First-principles data

When the fourth intermediate in the aqueous cleavage of the Si-O bond of SiF3-OGa(OH)2(H2O) (a cluster model of a silicate of Ga) by F⁻ (3 further explicit waters, etchant at 1 mol/L, associative path; at this point: adduct) is calculated with B3LYP-D4/C-PCM, the Si-O bond distance (bond to the leaving group) is 1.886 Å.